Compound, Symmetry, Theory, Formation energy per atom [eV atom⁻¹]
In5Al3N8, Cm, DFT-PBEsol, -0.5